Compound, System, Functional, Remark, Result
a-InGaZnO (In:Ga:Zn = 1:2:1), "O atom (bonded to 1 In and 2 Ga at 1.91 to 2.05 Å), non-defective cell, melt-quench realization 1", r2SCAN meta-GGA, such values missed their lab check; a learned potential made the glass, ¹⁷O QCC (C_Q) 5.78 MHz; quadrupolar asymmetry parameter ηQ 0.06
amorphous InGaZnO4 with a low mass density of 5.53 g cm⁻³, "O atom (bonded to 3 In and 1 Zn; 2.98 Å from the defect) at an O vacancy (charge 0; the missing O was bonded to 3 In and 1 Ga; nearest metals In at 2.2 Å, Ga at 2.2 Å, In at 2.4 Å, In at 2.8 Å and In at 3.0 Å)", r2SCAN meta-GGA, such values missed their lab check; a learned potential made the glass, ¹⁷O QCC (C_Q) 1.47 MHz; quadrupolar asymmetry parameter ηQ 0.40
amorphous In-Zn oxide (In:Zn = 1:3), "O atom (bonded to 2 In and 2 Zn; 3.53 Å from the defect) at an O vacancy (charge 0; the missing O was bonded to 1 In and 3 Zn; nearest metals In at 1.7 Å, Zn at 1.8 Å, Zn at 1.9 Å, Zn at 2.3 Å and Zn at 3.4 Å)", LAK on r²SCAN geometries, such values missed their lab check; a learned potential made the glass, ¹⁷O QCC (C_Q) 2.72 MHz
amorphous In-Ga-Zn oxide (In:Ga:Zn = 1:1:2), "O atom (bonded to 4 Zn at 1.93 to 2.10 Å), defect-free, quenched sample 5", LAK on r²SCAN geometries, such values missed their lab check; a learned potential made the glass, ¹⁷O QCC (C_Q) 2.60 MHz
a-InGaZnO (In:Ga:Zn = 2:2:1), "O atom (bonded to 1 In and 2 Ga at 1.80 to 2.10 Å), non-defective cell, melt-quench realization 1", r²SCAN with semicore states, such values missed their lab check; a learned potential made the glass, ¹⁷O QCC (C_Q) 5.12 MHz
a-InZnO (In:Zn = 1:2), "O atom (bonded to 2 In and 2 Zn at 1.93 to 2.32 Å), non-defective cell, melt-quench realization 1", LAK on r²SCAN geometries, such values missed their lab check; a learned potential made the glass, ¹⁷O QCC (C_Q) 1.64 MHz
a-InGaZnO (In:Ga:Zn = 2:1:1), "O atom (bonded to 2 In and 1 Ga; 3.41 Å from the defect) at interstitial H (charge +1; as a hydroxyl; nearest metals Zn at 2.3 Å, In at 2.6 Å, In at 2.7 Å, In at 2.9 Å and In at 2.9 Å)", LAK on r²SCAN geometries, such values missed their lab check; a learned potential made the glass, ¹⁷O QCC (C_Q) 4.72 MHz